Computed values

r²SCAN0 run on bcc Fe [Im-3m] finished: lattice constant a = 2.904 Å; vs observed: a = 2.866 Å (α)